Calculated properties

formula & functional & stretched Al-H bond length in the TS geometry (bond breaking) [Å] & rigid-slab imaginary frequency at the first-order saddle point, given as a positive number [cm^-1] & transition-state net Bader charge of the adsorbate [e] \\
\hline
the reaction AlH(N(CH3)3)* → Al(N(CH3)3)* + H* on Ni(111) & rev-vdW-DF2 & 2.09 & 354 & 1.44 \\